First-principles data

Crystal & System & Theory & Remark & Surface-normal component of the infrared intensity per cell [km/mol] \\
\hline
α-cristobalite SiO2(101) with 4.9 single silanols per nm² & band of the Si-O stretch of O bonded to Hf and Si (mixed with the Hf-O stretch of O bonded to Hf and Si; one mode per cell) at the reacting site after the step O-H* + Hf(MeCp)2Me(OMe) → O-Hf(MeCp)Me(OMe)* + MeCpH, 1.6 nm² cell & r²SCAN+rVV10 & not checked against measurements; the product may have lower forms & 390 \\